Calculated properties

| Compound | System | Method | on-site force constant of Fe along the softest direction [eV/Å²] | Middle eigenvalue of the on-site force-constant matrix of Fe [eV/Å²] | on-site force constant of Fe along the stiffest direction [eV/Å²] |
|---|---|---|---|---|---|
| monoclinic HfO2 | interstitial Fe, charge state +2, 2 unpaired electrons | DFT (r2SCAN) | 7.6 | 32.5 | 34.5 |